substrate-free ZrO2 film 6 cation layers thick, cut parallel to the (001) plane of the monoclinic P21/c crystal, 4 H2O adsorbed on each surface per 27 Å² cell by r2SCAN+rVV10 (remark: not checked against measurements) → surface stress f along the 5.13 Å cell axis (f > 0 for tension) -0.40 N/m, surface stress ⊥ 5.13 Å cell edge (+ tensile, − compressive) 0.30 N/m, shear surface stress along the 5.13 Å cell edge (absolute value) 0.11 N/m